formula  space group  theory  result
YPtAg  Cmcm  DFT-r2SCAN  density of states at the Fermi level with spin-orbit coupling 0.37 per eV per atom
LaMg9Pt2  I41/amd  DFT-r2SCAN  density of states at the Fermi level with spin-orbit coupling 0.59 per eV per atom; E_coh with spin-orbit coupling 2.88 eV per atom
YFeSn2  P-1  DFT-r2SCAN  density of states at the Fermi level with spin-orbit coupling 0.28 per eV per atom
BaRhPtIn2  P4/nmm  DFT-r2SCAN  density of states at the Fermi level with spin-orbit coupling 0.44 per eV per atom
Sr3AuIn3Ge2  P-62m  DFT-r2SCAN  density of states at the Fermi level with spin-orbit coupling 0.21 per eV per atom
Ni2IrZn  Cm  DFT-r2SCAN  density of states at the Fermi level with spin-orbit coupling 0.75 per eV per atom; E_coh with spin-orbit coupling 4.36 eV per atom
Nb2WMn  P4/mmm  DFT-r2SCAN  density of states at the Fermi level with spin-orbit coupling 0.53 per eV per atom; E_coh with spin-orbit coupling 5.85 eV per atom
Ni2HfGe  Cmcm  DFT-r2SCAN  density of states at the Fermi level with spin-orbit coupling 0.58 per eV per atom
RhPtZnIn  F-43m  DFT-r2SCAN  density of states at the Fermi level with spin-orbit coupling 0.58 per eV per atom
Ta6WRu3  P21/m  DFT-r2SCAN  density of states at the Fermi level with spin-orbit coupling 0.32 per eV per atom; E_coh with spin-orbit coupling 7.44 eV per atom
PuBr2F4  P-1  r2SCAN+rVV10  density of states at the Fermi level with spin-orbit coupling 0.49 per eV per atom
Hf3Mn2Ga  P4/mmm  DFT-r2SCAN  density of states at the Fermi level with spin-orbit coupling 0.48 per eV per atom
CaAuSn2  Cmcm  DFT-r2SCAN  density of states at the Fermi level with spin-orbit coupling 0.29 per eV per atom
Hf3NiPd3As4  Pm  DFT-r2SCAN  density of states at the Fermi level with spin-orbit coupling 0.08 per eV per atom
NiRh9Ir2  P4/mmm  DFT-r2SCAN  density of states at the Fermi level with spin-orbit coupling 1.13 per eV per atom; E_coh with spin-orbit coupling 5.39 eV per atom
LaScTe2  R3m  r2SCAN+rVV10  density of states at the Fermi level with spin-orbit coupling 0.44 per eV per atom
K3NpSn2Se6  C2/m  r2SCAN+rVV10  density of states at the Fermi level with spin-orbit coupling 0.31 per eV per atom
NbRh2Au  P4/mmm  DFT-r2SCAN  density of states at the Fermi level with spin-orbit coupling 0.27 per eV per atom
Co3Sn4  C2/m  DFT-r2SCAN  density of states at the Fermi level with spin-orbit coupling 0.50 per eV per atom
FeVTe4  Pmn21  r2SCAN+rVV10  density of states at the Fermi level with spin-orbit coupling 0.40 per eV per atom
Sc3Ir2Pd  P4/mmm  DFT-r2SCAN  density of states at the Fermi level with spin-orbit coupling 0.36 per eV per atom
Ag5SbS6  C2/m  DFT-r2SCAN  density of states at the Fermi level with spin-orbit coupling 0.44 per eV per atom
MnPd3Au2  Cmmm  DFT-r2SCAN  density of states at the Fermi level with spin-orbit coupling 0.26 per eV per atom
VPt8  I4/mmm  DFT-r2SCAN  density of states at the Fermi level with spin-orbit coupling 1.04 per eV per atom; E_coh with spin-orbit coupling 5.37 eV per atom
SrAg9Sn2  R-3m  DFT-r2SCAN  density of states at the Fermi level with spin-orbit coupling 0.28 per eV per atom
BaMgAu2Si2  P-3m1  DFT-r2SCAN  density of states at the Fermi level with spin-orbit coupling 0.41 per eV per atom
La2PtAl3  R-3m  DFT-r2SCAN  density of states at the Fermi level with spin-orbit coupling 0.47 per eV per atom; E_coh with spin-orbit coupling 4.72 eV per atom
Mg4Pt4Si3  C2/c  DFT-r2SCAN  density of states at the Fermi level with spin-orbit coupling 0.17 per eV per atom; E_coh with spin-orbit coupling 4.59 eV per atom
FeRhIr  P3m1  DFT-r2SCAN  density of states at the Fermi level with spin-orbit coupling 1.09 per eV per atom; E_coh with spin-orbit coupling 5.48 eV per atom
WCrMnGa  F-43m  DFT-r2SCAN  density of states at the Fermi level with spin-orbit coupling 0.76 per eV per atom
Li4IrAgSn2  P-4m2  DFT-r2SCAN  density of states at the Fermi level with spin-orbit coupling 0.35 per eV per atom
Ta3Ga2C  P4_132  DFT-r2SCAN  density of states at the Fermi level with spin-orbit coupling 0.24 per eV per atom